Calculated properties

[PET-OMat-S (machine-learned potential)] BaCdCu (P-6m2): lowest optical phonon at the zone centre (negative if imaginary) = 70.26 cm⁻¹
[optB88-vdW] rhombohedral H1 S2 Ta1 (R3m, No. 160): lowest optical phonon at the zone centre (negative if imaginary) = 251.7 cm⁻¹
[HSE06 hybrid DFT] rhombohedral Cd4 S1 Se3 (R3m, No. 160), +1% equibiaxial strain in (0001): lowest optical phonon at the zone centre (negative if imaginary) = 30.37 cm⁻¹
[optB88-vdW] half-Heusler ZrRhBi: lowest optical phonon at the zone centre (negative if imaginary) = 154.4 cm⁻¹
[WC] MgGaBi (F-43m): lowest optical phonon at the zone centre (negative if imaginary) = 62.88 cm⁻¹
[SevenNet-l3i5 (machine-learned potential)] cubic Co4 Mo1 Ta1 (F4̄3m, No. 216): lowest optical phonon at the zone centre (negative if imaginary) = 54.47 cm⁻¹
[SevenNet-0 (machine-learned potential)] trigonal Ag2 Ga2 La1 Sr1 (P3̄m1, No. 164): lowest optical phonon at the zone centre (negative if imaginary) = 45.60 cm⁻¹
[DFT (PBEsol)] trigonal LaLuO₃ (lanthanum lutetium oxide) (P3m1, No. 156), at 12 gigapascals: lowest optical phonon at the zone centre (negative if imaginary) = 113.5 cm⁻¹, mean lattice thermal conductivity at 300 K = 10.39 W/(m K), lattice thermal conductivity across the c axis at 300 K = 9.795 W/(m K), lattice thermal conductivity along the c axis at 300 K = 11.59 W/(m K), mean lattice thermal conductivity at 300 K with a single isotope of each element = 10.39 W/(m K)